With r²SCAN+rVV10, we obtain for BeAlReO6 (P1) a net magnetic moment of 0.00 μB/atom.